DFT results

Crystal & Symmetry & Theory & Remark & net magnetic moment μ [μ_B/atom] \\
\hline
rhombohedral Tl3ErTeO6 & R-3c, No. 167 & r2SCAN & 4f moments left out & 0.00 \\
trigonal Cs2F & P-3m1, No. 164 & vdW-DF3-opt2 & - & 0.00 \\